Calculated properties

Compound & Symmetry & System & Functional & Remark & Result \\
\hline
monoclinic HfO$_2$ & No. 14 & Zr–Ti complex (Zr$_{\mathrm{Hf}}$–Ti$_{\mathrm{Hf}}$), charge +1, spin 1/2, about C1 symmetry, nucleus: O with 1 Ti at 2.06 Å, 1 Zr at 2.24 Å and 1 Hf at 2.27 Å, with the most spin & r²SCAN on HSE06 geometries & in a test radical the isotropic part was over 25% off the all-electron value & ¹⁷O A$_{iso}$ -83.5 MHz; anisotropic ¹⁷O hyperfine coupling constant b (A∥ = a + 2b) -104 MHz \\
α-Al$_2$O$_3$ & - & Al-site Be, charge +1, spin 1, about C1 symmetry, nucleus: O with 4 Al at 1.87 to 2.03 Å, 2.48 Å from the atom with the most spin & DD-PBE0 on HSE06 geometries & - & ¹⁷O A$_{iso}$ -9.27 MHz; anisotropic ¹⁷O hyperfine coupling constant b (A∥ = a + 2b) -9.20 MHz; nuclear quadrupole coupling constant of ¹⁷O -1.01 MHz; net spin within the atom's Voronoi cell 0.101 electrons \\